First-principles data

Pd4AgB (Immm) | r²SCAN | volume per atom: 14.2 Å³ per atom